First-principles data

When an O atom (in a molecule with no bond to the surface; bonded to C and Si; accepting 2 H bonds from O) of intact adsorbed SiMe3(OMe) on Si(100)-(2×1) with one OH and one H coadsorbed on each dimer in a non-alternating arrangement along the row (adsorbed at a surface density of 0.85 × 10¹⁴ per cm²) is calculated with r²SCAN ΔSCF on r²SCAN+rVV10 geometries (remark: not checked against measurements; the surface is metastable, as it has a lower form), the core-level O 1s binding-energy shift (relative to O bonded to C and Si in gaseous SiMe3(OMe)) is 0.11 eV, the initial-state part of the O 1s shift (relative to O bonded to C and Si in gaseous SiMe3(OMe)) is 1.57 eV and the final-state (screening) part of the O 1s shift (relative to O bonded to C and Si in gaseous SiMe3(OMe)) is -1.46 eV.
We ran r²SCAN on r²SCAN+rVV10 geometries on an m-Hf0.5Zr0.5O2 (-111) slab in vacuum (P21/c, 6 cation layers) (Hf and Zr in alternate planes, with 2 H2O taken up on each face, doped with 1 La for Hf and 1 interstitial H per 44 Å² cell, dopants in the outermost cation layer at the face with the higher vacuum level before doping) (remark: not checked against measurements) and found that its solution energy (taking up hexagonal La2O3 and H2O and giving off monoclinic HfO2) is -0.627 eV per La.
When [Ce(H2PO4)3(H2O)6](aq) (tricapped trigonal prismatic, doublet, ligand bound by 3 phosphoryl O, protonated at phosphoryl O ×6; ligand, in any protonation state: phosphate) is calculated with B3LYP-D4/C-PCM with no outer waters, the O-H bond length of the most positive H is 0.973 Å, the zero-point energy is 685.3 kJ/mol and the coordination number of Ce is 9.
When an O atom (bonded to 2 In and 2 Zn at 1.93 to 2.30 Å) (the higher in coupling of 2 such) in a-InZnO (In:Zn = 1:2) (non-defective cell, melt-quench realization 4) is calculated with HSE06 on r²SCAN geometries (remark: such values missed their lab check; a learned potential made the glass), the quadrupole coupling C_Q of ¹⁷O is 3.52 MHz.
We ran optB88-vdW on rev-vdW-DF2 geometries on an ordered monolayer of the phosphonic acid C7H9O3P (R-PO(OH)2 → RPO3H* + ½ H2, R = benzyl) on unmodified ruthenium (0001) (grafting density 4.54 molecules/nm², 2 per simulation cell) (remark: not checked against measurements) and found that its reaction energy per molecule (from the uncoated surface and the gas, negative if favourable) is -2.48 eV.
We ran PBEsol ΔSCF on HSE06 geometries on an O atom (bonded to 1 Zr at 1.91 Å and 1 Hf at 1.95 Å with an angle of 154°; 2.2 Å from the defect's centre; 0.8 Å into the orthorhombic Hf0.5Zr0.5O2 from the interface) at an O vacancy (charge +2; 3.0 Å into the orthorhombic Hf0.5Zr0.5O2 from the interface) in a stack of orthorhombic Hf0.5Zr0.5O2(100) on amorphous SiO2 (remark: atoms' shifts narrowly missed their lab check; one small model of the interface; the alloy is an ordered stand-in) and found that its core-level O 1s binding-energy shift (relative to the mean line inside the orthorhombic Hf0.5Zr0.5O2 without the defect) is -0.18 eV, its initial-state part of the O 1s shift (relative to the mean line inside the orthorhombic Hf0.5Zr0.5O2 without the defect) is -0.26 eV and its final-state (screening) part of the O 1s shift (relative to the mean line inside the orthorhombic Hf0.5Zr0.5O2 without the defect) is 0.08 eV.
When Sc_Hf in zircon-type hafnium orthosilicate (charge +1, spin 1, about C1 symmetry, nucleus: Si with 4 O at 1.60 to 1.67 Å, 3.28 Å from the atom with the most spin) is calculated with DD-PBE0 on HSE06 geometries (remark: a lower, rearranged state exists; the isotropic part lacks core polarization), the isotropic ²⁹Si hyperfine coupling a is 12.9 MHz and the axial ²⁹Si hyperfine coupling b (A∥ = a + 2b) is -0.38 MHz.
When an isolated Cu adatom at the A step of stepped Zr(0001) (square microfacet) is calculated with RPBE (remark: the same calculation in r2SCAN+rVV10 missed its lab check on barriers; the program warned about an electronic state; the slab's magnetism may be an artefact), the hopping barrier on the upper terrace is 0.097 eV, the barrier for descending the step by a hop, from its upper edge is 0.526 eV, the Ehrlich-Schwoebel barrier by a hop (descent saddle less terrace saddle) is 0.540 eV, the barrier for descending the step by exchange, from its upper edge is 0.427 eV and the Ehrlich-Schwoebel barrier by exchange (descent saddle less terrace saddle) is 0.441 eV.
We ran r²SCAN+rVV10 on the etch step CF4(g) → CF3 (on 2 Ru) + F (on 1 Al and 1 Ru) (CF4 breaking its C-F bond) on clean RuAl(110) (1.00 nm² surface cell) (remark: r2SCAN+rVV10's magnetism here may be an artefact) and found that its Bader charge of the reacting C atom at the transition state is 2.27 e and its Bader charge of the reacting F atom at the transition state is -0.77 e.
We ran r²SCAN on PBEsol geometries on randomly distributed W_Rh substitutional defects in metallic rhodium in Fm-3m, no. 225 (c = 12.0/100 per lattice site) and found that its rough share of the projected density of states at the Fermi level (on Rh) is 93 % and its rough share of the projected density of states at the Fermi level (on W) is 7 %.
When the gas-phase reaction CoF2 → CoF + F is calculated with a collision-limit estimate on CCSD(T)//PBE0-D3(BJ) with Lindemann falloff (remark: not checked against measurements; the program warned about an electronic state; a large T1 diagnostic), the log10 of an upper bound on the rate constant in s⁻¹ (300 °C, in 100 Pa of N2) is -38.8.
When Se_C in carbon in Fd-3m, no. 227 (spin-polarized, total moment 0 μB at charge state +2 and 1 μB at charge state +1) is calculated with HSE06, the transition level above valence band (+2/+1) is 2.91 eV and the transition level below conduction band (+2/+1) is 2.38 eV.
We ran r²SCAN-D4//ωB97X-D3(BJ) on the gas-phase dissociative electron attachment e⁻ + FeCpEt(CO)2 → FeEt(CO)2 + Cp⁻ (remark: not checked against measurements) and found that its thermochemical threshold energy at 0 K is 1.52 eV.
We ran LAK on r²SCAN geometries on an O atom (bonded to 4 Zn; 3.26 Å from the defect) at an O vacancy holding one H (charge +1; as H on metal; the missing O was bonded to 1 Ga and 3 Zn; nearest metals Zn at 1.8 Å, Zn at 1.8 Å, Zn at 2.7 Å, Zn at 2.9 Å and Ga at 2.9 Å) in amorphous mixed oxide of indium, gallium and zinc in the atomic proportions 1:3:6 (remark: such values missed their lab check; a learned potential made the glass; includes a lasting rearrangement of the glass) and found that its quadrupole coupling C_Q of ¹⁷O is -1.47 MHz.
We ran PBEsol on an SnS-type monolayer of SiGeSe2 (Si and Se above, Ge and Se below) (relaxed from a polar start) (remark: not checked against measurements; another form is lower than the polar one) and found that its lattice constant along the armchair axis is 4.052 Å, its lattice constant along the zigzag axis is 3.876 Å, its thickness between its outer atomic planes is 2.58 Å, its polar displacement of the metals along the armchair axis is 0.283 Å, its in-plane 2D polarization is 339 pC/m and its electrostatic potential step (vacuum above minus below) is -0.353 V.
We ran TASK on an Al vacancy near the interface of Si3N4 on the polar faces of Al0.25Ga0.75N (1.4 Å into the Al0.25Ga0.75N from interface 2, the N face, (000-1), of Al0.25Ga0.75N against Si3N4, at a site bonded to 4 N) (remark: one site in one model; includes a wider rearrangement of the stack; the same calculation in HSE06 missed its lab check) and found that its transition level above valence band of Al0.25Ga0.75N (+3/+1) is 0.76 eV and its transition level above valence band of Al0.25Ga0.75N (+1/-1) is 1.35 eV.